Simulation summary

| crystal | space group | case | theory | remark | ΔE$_{B}$(P 2p) relative to the perfect crystal (initial state, mean of 2 atoms 3.9 Å from the defect centre) [eV] | initial-state ΔE$_{B}$(Ga 2p) w.r.t. perfect crystal (avg. of 2 atoms at r = 4.1 Å from defect center, lower-valued of 2 site types at this r) [eV] | average initial-state Ga 2p core-level shift (CLS, binding-energy scale) from pristine bulk for 2 atoms in the shell 4.1 Å from the defect center, higher in value of the shell's 2 environments [eV] | initial-state chemical shift of the phosphorus 2p binding energy for one atom 4.4 Å from the centre of the defect, referenced to the perfect lattice [eV] | ΔE$_{B}$(P 2p) relative to the perfect crystal (initial state, mean of 2 atoms 4.6 Å from the defect centre) [eV] |
|---|---|---|---|---|---|---|---|---|---|
| zinc-blende GaP | F-43m | Mg on Ga's site next to a vacancy of P, charge -2 | DFT (r2SCAN) | such values missed their lab check, which had only other elements; one k-point can split like atoms by about 0.3 eV | -0.82 | -0.72 | -0.61 | -0.57 | -0.46 |